First-principles data

Formula	System	Theory	Remark	Result
H/Si(111) at a coverage of one H on every top-layer Si atom	etch step (*Si)SiHCl2 + H2O(g) → *SiH + SiHCl2(OH)(g) (H2O breaking the last Si-Si back bond), periodic slab with a lateral area of 1.15 nm²	transition-state theory on HSE06-D3(BJ)//r2SCAN+rVV10	r2SCAN+rVV10 missed its lab check on barriers	log10 of the reaction rate per free site in s⁻¹ from the gas phase at 1 Torr and 25 °C -20.1; log10 of the reaction rate per free site in s⁻¹ from the gas phase at 1 Torr and 250 °C -10.5; log10 of the reaction rate per free site in s⁻¹ from the gas phase at 1 Torr and 600 °C -5.2; log10 of the elementary-step rate constant in s⁻¹ from the adsorbed state at T = 25 °C -14.4; log10 of the elementary-step rate constant in s⁻¹ from the adsorbed state at T = 250 °C -3.8
amorphous SiO2 with 4.1 OH per nm²	etch step (*O)3SiF + H2(g) → (*O)2SiHF + *OH (H2 breaking the Si-O back bond), at the Si that starts bonded to F at 1.58, O at 1.60, O at 1.61 and O at 1.63 Å, whose 1.63 Å bond breaks, 1.45 nm² cell	transition-state theory on rev-vdW-DF2//r2SCAN+rVV10	r2SCAN+rVV10 missed its lab check on barriers; one patch of a glass that a learned potential made; one site of one small amorphous model; the reference surface relaxed to a lower form; the surface is metastable, as it has a lower form	log10 of the reaction rate per free site in s⁻¹ from the gas phase at 1 Torr and 25 °C -35.2; log10 of the reaction rate per free site in s⁻¹ from the gas phase at 1 Torr and 250 °C -18.5; log10 of the reaction rate per free site in s⁻¹ from the gas phase at 1 Torr and 600 °C -9.6